First-principles data

## Co$_8$Ti$_3$ZrSc$_4$ (space group Pm$\bar{3}$m)
r2SCAN results
remark: doubtful
energy of mixing from ScTiCo2 and ScZrCo2 in the Fm-3m structure: 7.930 meV/atom
Poisson's ratio (Hill average): 0.240
longitudinal speed of sound in a polycrystal: 6.080 km/s
transverse speed of sound in a polycrystal: 3.554 km/s
elastic Debye temperature: 478.2 K